Computed values

At the r²SCAN level, one extra Ag atom in carbon-doped silicon oxide (SiCOH) with a 1:3 methyl-to-Si ratio (charge state q = +1, lowest-energy site per supercell, averaged over supercells) (remark: the glass is a bond-switching model) shows a Bader charge of Ag of 0.73 e and a spin moment of the whole cell (N↑ − N↓) of 0.0 Bohr magnetons.
According to RPBE, Cr segregated to the (21-31) twin boundary of hcp Ru (0.93 nm² per solute atom) (remark: only its sign in r2SCAN was checked against measurements) has a Rice-Wang ΔW_sep per solute, no solute migration to a better surface site after cleavage (< 0 embrittling) of 0.23 eV.
According to r²SCAN, an O vacancy with added H and OH near the interface of SiO2 on the polar faces of 4H-SiC (depth 0.9 Å in a-SiO2 from interface 1, on Si-face 4H-SiC (0001)) (remark: one site in one model; shallow levels aren't counted; a lower structure may be missing) has a lowest-formation-energy charge state with the Fermi level at the valence band edge of 4H-SiC of 2 e and a thermodynamically stable charge state with the Fermi level at the 4H-SiC CBM of 0.00 e.
According to LAK on r²SCAN+rVV10 geometries, Re-doped 2H-MoTe2 (P63/mmc) with 3.12% of Mo sites substituted (4.1×10²⁰ cm⁻³) (bulk layered crystal, periodic neutral dopants, undoped r2SCAN+rVV10 lattice, site symmetry mm2, no SOC) (remark: not checked against measurements; another form is close in energy, and other methods may prefer it) has an E_K − Ec in the undoped host of 0.171 eV, a change on doping in the energy of the conduction valley at K relative to the band edge of -0.008 eV, an energy separation of the K valence valley below the VBM in the pristine host of 0.025 eV and a change upon doping in how far the K valence valley lies below the VBM of 0.000 eV.
At the RPBE on r²SCAN geometries level, vacancy-assisted Bi migration in MoSi2 (space group I4/mmm) (substitutional on the Si site, paired with a Si vacancy, chemical potentials limited by the elemental phases or spontaneous vacancy formation, competing compounds neglected) (remark: the same calculation in r2SCAN missed its lab check; may not be converged with the cell's size; diffusion in real samples may be far faster) shows a Q with thermal equilibrium vacancies (Mo-rich limit) of 1.34 eV and a Q with thermal equilibrium vacancies (Si-rich limit) of 2.03 eV.
According to B3LYP-D4/C-PCM, the first transition state in the aqueous cleavage of the Si-O bond of SiF-O at a corner of the prism Si6O9, on the edge between its two triangles, whose other corners bear H (a cluster model of SiO2) by HF2⁻ (3 further explicit waters, etchant at 1 mol/L, associative path; at this point: Si-F forms) has a r(Si–O_leaving) of 1.629 Å, an unsigned wavenumber of the imaginary mode of 131 1/cm, a length of the forming Si–F bond of 2.299 Å and an angle of the bond being formed to the leaving-group bond of 81 °.
At the r²SCAN on HSE06 geometries level, the Sn-La pair (Sn_Hf–La_Hf) in monoclinic HfO2 (charge 0, spin 1/2, about C1 symmetry, nucleus: Hf with 7 O at 2.03 to 2.21 Å, 2.18 Å from the atom with the most spin) (remark: the isotropic part lacks core polarization) shows a ¹⁷⁷Hf isotropic hyperfine parameter a_iso of -10.3 MHz and a ¹⁷⁷Hf anisotropic hyperfine parameter b (A∥ = a + 2b) of -0.55 MHz.
According to HSE06, a normal Si-O bond close to the Si(001)/HfO2 interface (0.1 Å into the Si from interface 2, the lower (001) face of Si against HfO2, total charge 0, reaction: Si-O + H2 → Si-H + H-O) (remark: one path at one site in one model; the products have a lower arrangement; not checked against measurements) has a reverse activation energy of 0.75 eV and a total-energy change from initial to final state of 1.60 eV.
At the rev-vdW-DF2 level, atomic I adsorbed on Si-terminated tetragonal WSi2(112) precovered with 4.0 N(CH3)2 per nm² (1.24 nm² cell) shows a minimum bond length from adsorbed-species iodine to surface silicon of 2.60 Å.
According to PBE0-D4//rev-vdW-DF2, solid-phase Bi(O2CCF3)3 (molecules joined by long bonds, space group P21/c, 4 formula units per primitive cell) (remark: the same calculation in rev-vdW-DF2 missed its lab check on differences between like compounds) has an E_sub (no ZPE or thermal corrections) of 161.6 kJ mol⁻¹, a molar sublimation enthalpy Δ_subH_m(298 K) of 156.0 kJ mol⁻¹ and a change in D4 dispersion energy on sublimation (static, gas minus crystal) of 109.9 kJ mol⁻¹.
At the r²SCAN+rVV10 level, the band of the symmetric C-H stretch of CH3 bonded to N (2 modes per cell) at the reacting site after the step O-SiMe3* + Sn(NMe2)4 → O-Sn(NMe2)3* + SiMe3(NMe2) (earlier: SiMe3(NMe2) binds at O-H and loses NMe2 as HNMe2) on hydroxylated (101) face of α-cristobalite SiO2 with 4.9 OH nm⁻² present as single silanols (lateral cell size 1.6 nm²) (remark: not checked against measurements; the product may have lower forms) shows an IR band intensity per simulation cell (electric field along the surface normal) of 3.9 km/mol.
According to r²SCAN-D4/SMD//B3LYP-D4, the Si etch reaction in which HF(aq) and H3O⁺(aq) cleave the Si-Si bond of the model cluster SiH(OH)2-SiH3 (3 extra explicit H2O, [preassociated etchant] = 1 M, associative mechanism) (remark: this method missed its lab check) has a ΔG of the reactant complex vs. separated reactants (25 °C) of 13.8 kJ mol⁻¹, a ΔG(separated reactants → TS1) for Si-F formation with 2 H transfers at 25 °C of 59.4 kJ mol⁻¹, a ΔG(INT1, adduct) at 25 °C relative to separated reactants of 43.3 kJ mol⁻¹, a relative Gibbs energy of TS2 (Si-Si cleavage, 25 °C, separated reactants = 0) of 99.8 kJ mol⁻¹, a ΔG of the second intermediate vs. separated reactants (bond broken, new group bound to the center, 25 °C) of 69.9 kJ mol⁻¹ and a ΔGPC relative to isolated reactants (T = 25 °C) of -107.1 kJ mol⁻¹.